initially clean Mo(110) after adsorption of 1.2 H atoms per nm² (in-plane supercell area: 0.84 nm2) was studied in r2SCAN+rVV10 (remark: from a provisional projection), where its mean H-Mo ICOHP for added H bonded to 3 Mo equals -1.59 eV and its ICOBI bond index of the H–Mo bonds, averaged over added H with Mo coordination number 3 equals 0.23.